Computed values

One NH3 molecule in amorphous SiO2 network (bottleneck geometry for a single cell: centre to nearest atom of the empty glass 2.17 Å, ring composition 9 Si and 9 O, shortest guest–glass separation H···O 2.05 Å) was studied in r2SCAN on r2SCAN+rVV10 geometries (remark: not checked against measurements; a learned potential made the glass), where its activation energy for permeation, from the gas phase to the top of the easiest path through the glass equals 0.46 eV and its migration energy E_m (deepest site to the peak of the lowest-barrier path across the glass) equals 0.75 eV.